Computed values

- molecular O$_{2}$ at an interstitial site in a-In-Ga-O (In:Ga atomic ratio 1:1), cavity-adjacent position occupied in the 0 charge state by spin-triplet O$_{2}$, both O atoms uncoordinated by metal, ε$_{F}$ at the CBM, chemical potential taken from O$_{2}$ gas: DD-PBE0 (remark: a learned potential made the glass; not checked against measurements, and a related check on crystals missed; without dispersion; one site in one model) formation energy (charge 0) 1.19 eV, formation energy (charge -1) 0.13 eV, formation energy (charge -2) -1.09 eV
- Ti(HI)NI adsorbed on N/Ti-terminated TiN(100): rev-vdW-DF2 (remark: this method missed its lab check) formation energy (against Ti(s), HI(g), NH3(g) and H2(g)) -2.57 eV
- CH$_{2}$N(ads) on NbSi$_{2}$(10$\bar{1}$2) with Si termination: r2SCAN+rVV10//rev-vdW-DF2 (remark: the same calculation in rev-vdW-DF2 missed its lab check; the surface itself rearranges) formation energy (against CH4(g), NH3(g) and H2(g)) 0.75 eV
- Mo(acac)2 adsorbed on Mo(321), acac: acetylacetonate: RPBE//rev-vdW-DF2 (remark: the same calculation in rev-vdW-DF2 missed its lab check) formation energy (against Mo(s), CH4(g), H2O(g) and H2(g)) 10.62 eV